| Formula | Case | Method | Remark | Core-level Co 2p3/2 binding energy (from the Fermi level, calibrated to one measured line) [eV] |
|---|---|---|---|---|
| bare Co(0001) | surface Co atom (bonded to 9 Co, and to S of the adsorbate; 0.1 Å above the adsorbate-free surface's top heavy atom; one of 3 alike) beside reacted EtSH (split into C2H5S (on Co) and H (on Co)), coverage 1.19 per nm² | PBEsol ΔSCF on r2SCAN+rVV10 geometries | its lab check passed, but had no case like this; its calibration, in a metal, may not carry over; other products may be lower; about the mean of a spin-split line | 778.23 |